Compound & Case & Method & Remark & ¹⁷O C_Q [MHz] & Electric-field-gradient (EFG) asymmetry η \\
\hline
low-density a-InGaZnO$_4$ model with ρ = 5.53 g·cm⁻³ & O atom (neighbours Ga at 1.77 Å (which has 3 O), In at 2.18 Å (5 O), In at 2.21 Å (5 O); 2.66 Å from the defect) at an O vacancy (charge +2; the missing O was bonded to 1 In, 1 Ga and 2 Zn; nearest metals Ga at 2.4 Å, In at 2.5 Å, Zn at 2.5 Å, Zn at 2.8 Å and Ga at 3.2 Å) & r²SCAN & such values missed their lab check; a learned potential made the glass & 6.96 & 0.04 \\